First-principles data

r2SCAN meta-GGA predicts that TiNb5Mo6 in Immm has an interband part of Im ε(ω) at a photon energy of 0.5 eV of 87, an interband part of Im ε(ω) at a photon energy of 0.75 eV of 43, an interband part of Im ε(ω) at a photon energy of 1 eV of 33, an interband part of Im ε(ω) at a photon energy of 1.25 eV of 29, an interband part of Im ε(ω) at a photon energy of 1.5 eV of 22 and an interband part of Im ε(ω) at a photon energy of 2 eV of 20. r2SCAN meta-GGA gives Sc3Al2Ge4 in C2/m an interband part of Im ε(ω) at a photon energy of 3 eV of 18 and an interband part of Im ε(ω) at a photon energy of 5 eV of 11. r2SCAN meta-GGA predicts that HoZn3 in Pnma has an interband part of Im ε(ω) at a photon energy of 3 eV of 15 and an interband part of Im ε(ω) at a photon energy of 5 eV of 7.2. r2SCAN meta-GGA gives ordered Hf0.5Zr0.5Cu2Al in P-6m2 an interband part of Im ε(ω) at a photon energy of 3 eV of 14 and an interband part of Im ε(ω) at a photon energy of 5 eV of 11. r2SCAN meta-GGA gives YNi2Sn in P63/mmc an interband part of Im ε(ω) at a photon energy of 0.5 eV of 42, an interband part of Im ε(ω) at a photon energy of 0.75 eV of 38, an interband part of Im ε(ω) at a photon energy of 1 eV of 22, an interband part of Im ε(ω) at a photon energy of 1.25 eV of 20, an interband part of Im ε(ω) at a photon energy of 1.5 eV of 17 and an interband part of Im ε(ω) at a photon energy of 2 eV of 12. r2SCAN meta-GGA predicts that Ba2CaReO6 in Fm-3m has an interband part of Im ε(ω) at a photon energy of 3 eV of 0.32 and an interband part of Im ε(ω) at a photon energy of 5 eV of 3.1. r2SCAN meta-GGA gives LaCu3Al2 in Cmcm an interband part of Im ε(ω) at a photon energy of 0.5 eV of 61, an interband part of Im ε(ω) at a photon energy of 0.75 eV of 41, an interband part of Im ε(ω) at a photon energy of 1 eV of 43, an interband part of Im ε(ω) at a photon energy of 1.25 eV of 29, an interband part of Im ε(ω) at a photon energy of 1.5 eV of 24 and an interband part of Im ε(ω) at a photon energy of 2 eV of 20. r2SCAN meta-GGA predicts that YMg2Pt4Al in R-3m has an interband part of Im ε(ω) at a photon energy of 0.5 eV of 69, an interband part of Im ε(ω) at a photon energy of 0.75 eV of 69, an interband part of Im ε(ω) at a photon energy of 1 eV of 45, an interband part of Im ε(ω) at a photon energy of 1.25 eV of 31, an interband part of Im ε(ω) at a photon energy of 1.5 eV of 26 and an interband part of Im ε(ω) at a photon energy of 2 eV of 13. r2SCAN meta-GGA gives BaMg13 in Fm-3c an interband part of Im ε(ω) at a photon energy of 0.5 eV of 167, an interband part of Im ε(ω) at a photon energy of 0.75 eV of 103, an interband part of Im ε(ω) at a photon energy of 1 eV of 68, an interband part of Im ε(ω) at a photon energy of 1.25 eV of 54, an interband part of Im ε(ω) at a photon energy of 1.5 eV of 39 and an interband part of Im ε(ω) at a photon energy of 2 eV of 15. r2SCAN meta-GGA predicts that Sr2Pd2Ge3 in Cmcm has an interband part of Im ε(ω) at a photon energy of 0.5 eV of 31, an interband part of Im ε(ω) at a photon energy of 0.75 eV of 23, an interband part of Im ε(ω) at a photon energy of 1 eV of 22, an interband part of Im ε(ω) at a photon energy of 1.25 eV of 20, an interband part of Im ε(ω) at a photon energy of 1.5 eV of 19 and an interband part of Im ε(ω) at a photon energy of 2 eV of 11. r2SCAN meta-GGA gives Sr2Pt4Zn5 in Fmmm an interband part of Im ε(ω) at a photon energy of 3 eV of 7.7 and an interband part of Im ε(ω) at a photon energy of 5 eV of 5.1. r2SCAN meta-GGA predicts that Mg8Au2In3 in Cmmm has an interband part of Im ε(ω) at a photon energy of 3 eV of 11 and an interband part of Im ε(ω) at a photon energy of 5 eV of 1.9. r2SCAN meta-GGA predicts that Ti4AlGe7 in I-4m2 has an interband part of Im ε(ω) at a photon energy of 0.5 eV of 34, an interband part of Im ε(ω) at a photon energy of 0.75 eV of 41, an interband part of Im ε(ω) at a photon energy of 1 eV of 39, an interband part of Im ε(ω) at a photon energy of 1.25 eV of 32, an interband part of Im ε(ω) at a photon energy of 1.5 eV of 28 and an interband part of Im ε(ω) at a photon energy of 2 eV of 28. r2SCAN meta-GGA predicts that HfZrMnCo in F-43m has an interband part of Im ε(ω) at a photon energy of 0.5 eV of 46, an interband part of Im ε(ω) at a photon energy of 0.75 eV of 40, an interband part of Im ε(ω) at a photon energy of 1 eV of 41, an interband part of Im ε(ω) at a photon energy of 1.25 eV of 38, an interband part of Im ε(ω) at a photon energy of 1.5 eV of 30 and an interband part of Im ε(ω) at a photon energy of 2 eV of 20. r2SCAN meta-GGA predicts that Sc3Rh2Si3 in Cmcm has an interband part of Im ε(ω) at a photon energy of 0.5 eV of 33, an interband part of Im ε(ω) at a photon energy of 0.75 eV of 39, an interband part of Im ε(ω) at a photon energy of 1 eV of 26, an interband part of Im ε(ω) at a photon energy of 1.25 eV of 25, an interband part of Im ε(ω) at a photon energy of 1.5 eV of 24 and an interband part of Im ε(ω) at a photon energy of 2 eV of 16. r2SCAN meta-GGA predicts that TbP in Fm-3m has an interband part of Im ε(ω) at a photon energy of 3 eV of 8.7 and an interband part of Im ε(ω) at a photon energy of 5 eV of 8.6. r2SCAN+rVV10 gives ordered Ba0.5Ca0.5RhSi in P4mm an interband part of Im ε(ω) at a photon energy of 3 eV of 8.8 and an interband part of Im ε(ω) at a photon energy of 5 eV of 4.9. r2SCAN meta-GGA predicts that Ti3Fe2Ag in P4/mmm has an interband part of Im ε(ω) at a photon energy of 3 eV of 18 and an interband part of Im ε(ω) at a photon energy of 5 eV of 8.6. r2SCAN meta-GGA gives Y6AuIn5 in Cmmm an interband part of Im ε(ω) at a photon energy of 0.5 eV of 22, an interband part of Im ε(ω) at a photon energy of 0.75 eV of 25, an interband part of Im ε(ω) at a photon energy of 1 eV of 30, an interband part of Im ε(ω) at a photon energy of 1.25 eV of 35, an interband part of Im ε(ω) at a photon energy of 1.5 eV of 31 and an interband part of Im ε(ω) at a photon energy of 2 eV of 23. r2SCAN meta-GGA gives YSc4O in Cmcm an interband part of Im ε(ω) at a photon energy of 0.5 eV of 52, an interband part of Im ε(ω) at a photon energy of 0.75 eV of 36, an interband part of Im ε(ω) at a photon energy of 1 eV of 26, an interband part of Im ε(ω) at a photon energy of 1.25 eV of 21, an interband part of Im ε(ω) at a photon energy of 1.5 eV of 17 and an interband part of Im ε(ω) at a photon energy of 2 eV of 16. r2SCAN meta-GGA gives Sr2PdAlO6 in I4/m an interband part of Im ε(ω) at a photon energy of 3 eV of 6.6 and an interband part of Im ε(ω) at a photon energy of 5 eV of 4.7. r2SCAN meta-GGA predicts that Mg5PdAu2In2 in P4/mbm has an interband part of Im ε(ω) at a photon energy of 3 eV of 5.1 and an interband part of Im ε(ω) at a photon energy of 5 eV of 2.4. r2SCAN+rVV10 predicts that Sn3Se3S in Cmcm has an interband part of Im ε(ω) at a photon energy of 0.5 eV of 37, an interband part of Im ε(ω) at a photon energy of 0.75 eV of 11, an interband part of Im ε(ω) at a photon energy of 1 eV of 6.7, an interband part of Im ε(ω) at a photon energy of 1.25 eV of 7.6, an interband part of Im ε(ω) at a photon energy of 1.5 eV of 5.0 and an interband part of Im ε(ω) at a photon energy of 2 eV of 13. r2SCAN meta-GGA predicts that NdPt2Ge2 in P4/nmm has an interband part of Im ε(ω) at a photon energy of 0.5 eV of 55, an interband part of Im ε(ω) at a photon energy of 0.75 eV of 44, an interband part of Im ε(ω) at a photon energy of 1 eV of 32, an interband part of Im ε(ω) at a photon energy of 1.25 eV of 24, an interband part of Im ε(ω) at a photon energy of 1.5 eV of 19 and an interband part of Im ε(ω) at a photon energy of 2 eV of 12.